Computed values

Task: estimate the RPBE//rev-vdW-DF2 result for Ir(CH$_{2}$CHCH)(CO)$_{3}$ on the (100) surface of iridium (remark: the same calculation in rev-vdW-DF2 missed its lab check).
Answer: formation energy (against Ir(s), CH4(g), H2O(g) and H2(g)) 7.06 eV

Q: What does DFT (r2SCAN) give for Mn substituting for Cu at the coincidence interface of Al-terminated θ-CuAl2(001) with Ti(0001) (solute coverage 1 atom per 1.08 nm², 3:15 coincidence cell, 15° rotation, Ti strained 0.1% and -3.6%) (remark: this method missed its lab check; an idealized interface, with no sites tried inside the Ti; the partner has distorted; the host has moments that may be an artifact; the interface was relaxed in a higher electronic state; the conductor would break within itself first; the fracture surfaces are metastable)?
A: The Rice-Wang change in the work of separation per solute atom (negative if embrittling) (solute on the Ti fracture surface) is 0.82 eV and the change in the work of separation per area (solute on the Ti fracture surface) is 0.12 J/m².